{"compound": "ZnRu3Zr8", "space_group": "P4/mmm", "method": "the RPA on a reaction (on r2SCAN's orbitals)", "RPA energy released on H2 uptake [eV per molecule]": 1.97}
{"compound": "ZnMn2N", "space_group": "Cmcm", "method": "r2SCAN meta-GGA", "average volume per atom [Å^3/atom]": 11.8}
{"compound": "MnNaO2", "space_group": "Pmmn", "method": "r2SCAN+U", "net magnetic moment μ [μB per atom]": 0.00}
{"compound": "angelellite (Fe4O11As2)", "method": "r2SCANh", "net magnetic moment μ [μB per atom]": 0.00}
{"compound": "Ni2Zr2Hf3", "space_group": "C2/m", "method": "r2SCAN meta-GGA", "D_calc [g/cc]": 10.33, "energy above the lowest-energy combination of other phases [meV/atom]": 33, "cohesive energy [eV/atom]": 5.95, "N(E_F) [per eV per atom]": 0.80}
{"compound": "Zr2CdZn2", "space_group": "P4/mbm", "method": "r2SCAN meta-GGA", "formation energy per atom [eV/atom]": -0.29}
{"compound": "Al2BaSiS6", "space_group": "P1", "method": "HSE06 hybrid DFT", "formation energy per atom [eV/atom]": -1.38}
{"compound": "Fe2K3Se4", "space_group": "Pnma", "method": "the RPA on the spins' coupling (on r2SCAN+U's orbitals)", "E_AFM − E_FM (RPA) [meV per magnetic atom]": -110}
{"compound": "ZnBi2O5", "space_group": "Pbca", "method": "r2SCAN meta-GGA", "G [GPa]": 42, "Young modulus [GPa]": 111}
{"compound": "Ba2OTe", "space_group": "P4/nmm", "system": "(001) slab", "method": "r2SCAN meta-GGA", "specific surface energy [J/m2]": 0.21}
{"compound": "pyrochlore Cd2Sb2O7", "method": "HSE06 hybrid DFT", "net magnetic moment μ [μB per atom]": 0.00}
{"compound": "Al2AsP", "space_group": "P-4m2", "method": "r2SCAN+rVV10", "formation energy per atom [eV/atom]": -0.66}
{"compound": "β-MnO2", "measured": "density 5.08 g/cm³ (pyrolusite), cohesive energy 4.4716 eV per atom (tetragonal, 0 K)", "method": "r2SCAN meta-GGA", "D_calc [g/cc]": 5.25, "energy above the lowest-energy combination of other phases [meV/atom]": -98, "cohesive energy [eV/atom]": 4.98}
{"compound": "Bi6TeO12", "space_group": "R-3", "method": "r2SCAN+rVV10, harmonic", "min. optical phonon freq. at Γ (DFT-r2SCAN, neg. if imag.) [cm^-1]": 70, "highest Γ-point phonon frequency without LO-TO splitting (r2SCAN) [cm^-1]": 706, "lowest cell-doubling phonon frequency (r2SCAN, negative if imaginary) [cm^-1]": 36, "frequency of the most unstable phonon mode from r2SCAN (negative, or 0 if all modes are stable) [cm^-1]": 0, "r²SCAN maximum phonon frequency ω_max [cm^-1]": 710, "⟨ω_ph⟩ (r2SCAN) [cm^-1]": 277}
{"compound": "Pd20Ca3Ge6", "space_group": "Fm-3m", "method": "r2SCAN meta-GGA", "K_0 [GPa]": 135}
{"compound": "Ti6Ba2O13", "space_group": "C2/m", "system": "element: Ti", "method": "PBEsol+U+V (U and V by linear response)", "highest PBEsol+U+V on-site magnetic moment [Bohr magnetons]": 0.60}
{"compound": "Mg4HgS5", "space_group": "R3m", "method": "r2SCAN meta-GGA", "average volume per atom [Å^3/atom]": 23.3}
{"compound": "Rb3AuSn4", "space_group": "Pmmn", "method": "r2SCAN meta-GGA", "D_calc [g/cc]": 4.84, "energy above the lowest-energy combination of other phases [meV/atom]": -46, "cohesive energy [eV/atom]": 2.71}
{"compound": "Mg2ZnAs2", "space_group": "P3m1", "method": "r2SCAN+rVV10", "D_calc [g/cc]": 4.42, "energy above the lowest-energy combination of other phases [meV/atom]": 5, "cohesive energy [eV/atom]": 2.89}
{"compound": "Co2Si", "space_group": "Pnma", "system": "(013) surface", "method": "r2SCAN meta-GGA", "work function φ [eV]": 4.83}
{"compound": "MoLa6O12", "space_group": "R-3", "method": "r2SCAN, Reuss's bound at 300 K", "bulk modulus in the Reuss approximation at T = 300 K from the r2SCAN meta-GGA [GPa]": 124.9}
{"compound": "GaFe5Ge2", "space_group": "I4/mmm", "method": "r2SCAN meta-GGA", "G [GPa]": 58, "Young modulus [GPa]": 153}
{"compound": "CrBaN2", "space_group": "I-42d", "system": "double counting: following, bands: r2scan, kelvin: 600", "method": "r2SCAN+DMFT at 600 K, paramagnetic", "DMFT spectral gap in the paramagnetic state [eV]": 0.0, "DMFT persistent local moment [Bohr magnetons]": 0.92, "instantaneous local moment (DFT+DMFT) [Bohr magnetons]": 2.013}
{"compound": "chalcopyrite CuTlSe2", "measured": "density 7.08 g/cm³ (chalcopyrite)", "method": "r2SCAN meta-GGA", "D_calc [g/cc]": 6.88, "energy above the lowest-energy combination of other phases [meV/atom]": -1, "cohesive energy [eV/atom]": 3.06, "N(E_F) [per eV per atom]": 0.03}
{"compound": "VCa6O8", "space_group": "Fm-3m", "system": "bands: r2scan, kelvin: 600", "method": "r2SCAN+DMFT on the frontier bands at 600 K", "instantaneous m_loc along one axis (DMFT, frontier bands) [Bohr magnetons]": 1}
{"compound": "Y2CaO4", "space_group": "Fd-3m", "system": "(100) slab", "method": "r2SCAN meta-GGA", "specific surface energy [J/m2]": 1.08}
{"compound": "SnAl2MgN4", "space_group": "I-42m", "method": "HSE06 hybrid DFT", "theoretical minimum direct band gap [eV]": 3.38, "theoretical band gap including spin-orbit coupling [eV]": 3.37}
{"compound": "hemimorphite (Zn4Si2O7(OH)2·H2O)", "method": "r2SCAN meta-GGA", "net magnetic moment μ [μB per atom]": 0.00}
{"compound": "AlFe3Li4O8", "space_group": "R-3m", "method": "HSE06 hybrid DFT", "theoretical bandgap energy [eV]": 2.70}
{"compound": "CdBeSi2P4", "space_group": "I-42m", "method": "r2SCAN meta-GGA", "average volume per atom [Å^3/atom]": 18.7}
{"compound": "Al4Rh3Fe", "space_group": "P4/mmm", "method": "r2SCAN meta-GGA", "G [GPa]": 111, "Young modulus [GPa]": 279}
{"compound": "Rh5RbS8", "space_group": "C2/m", "system": "(20-1) slab", "method": "r2SCAN meta-GGA", "remark": "may be polar", "specific surface energy [J/m2]": 0.58}